GGA-PBEsol predicts that Mg4CdS3Se2 (R3m) has a hole mass (harmonic mean over directions) of 0.588 m_e, a shear modulus (Hill average) of 16.51 GPa, a Young's modulus (Hill average) of 44.95 GPa, an elastic constant C11 of 78.34 GPa and an elastic constant C12 of 46.20 GPa.

GGA-PBE predicts that Bi2TlRbO4 (C2) (uniaxial [100] strain of +2%) (remark: doubtful) has a hole mass (harmonic mean over directions) of 1.863 m_e.

mBJ gives Pb2ZrTiO6 (I4/m) (+3% biaxial strain in the (001) plane) a hole mass (harmonic mean over directions) of 0.694 m_e.

LDA gives CO2 (P6_3/mmc) (remark: doubtful) a hole mass (harmonic mean over directions) of 1.249 m_e.

GGA-PBE gives AlInScN3 (I4mm) a hole mass (harmonic mean over directions) of 0.716 m_e.

GGA-PBE predicts that Ga4P3As (Cm) (+3% uniaxial strain along [010], other dimensions held) has a hole mass (harmonic mean over directions) of 0.168 m_e, an energy relative to the unstrained cell of 7.914 meV/atom and a uniaxial stress, positive in tension of 3.984 GPa.

GGA-PBE gives Si2GeN4 (P21/m) (-1% uniaxial strain along [100]) a hole mass (harmonic mean over directions) of 1.095 m_e.

r²SCAN gives Al2Sc3N5 (C2/m) (-1.5% biaxial strain parallel to (100)) a hole mass (harmonic mean over directions) of 0.430 m_e, an energy relative to the unstrained cell of 7.764 meV/atom and a mean in-plane stress, positive in tension of -7.945 GPa.